We ran r2SCAN meta-GGA on the As vacancy at the Ga core of the 90° Shockley partial in GaAs in F-43m (Burgers vector 1/6⟨112⟩, line along ⟨110⟩, glide plane (111), core structure: glide set, with the double-period reconstruction, one defect per 16.0 Å of line) (remark: not checked against measurements) and found that its bulk defect level (+1/-1) above Ev is 0.57 eV and its bulk defect level (-1/-3) above Ev is 0.81 eV. We ran HSE06 on r2SCAN geometries on vacancy on the Si sublattice at a threading edge dislocation (Burgers vector a) of SiC (silicon carbide) in No. 186 (4H polytype, b = 1/3⟨11-20⟩, line direction [0001], slip plane (1-100), lowest-energy core found, defect spacing 10.1 Å along the line) (remark: not checked against measurements; a neighbour fills the vacancy at the core or in the bulk) and found that its bulk defect level (-2/-3) above Ev is 2.72 eV. We ran r2SCAN meta-GGA on Mg on an interstitial site at the Shockley partial with a 90° angle between Burgers vector and dislocation line in Si (silicon) in No. 227 (Burgers vector 1/6⟨112⟩, line along ⟨110⟩, glide plane (111), core structure: glide set, with the double-period reconstruction, one defect per 15.4 Å of line) (remark: not checked against measurements) and found that its ε(+2/+1) − E_VBM,bulk at the core is 0.28 eV and its bulk defect level (+2/+1) above Ev is 0.58 eV. We ran r2SCAN meta-GGA on Ti replacing Ga at a screw-type threading dislocation with a c-type Burgers vector in GaN (gallium(III) nitride) in No. 186 (screw dislocation, b = [0001], line parallel to b, lowest-energy core configuration found, 1 defect per 10.4 Å of dislocation length) (remark: not checked against measurements) and found that its ε(+1/0) − E_VBM,bulk at the core is 2.19 eV.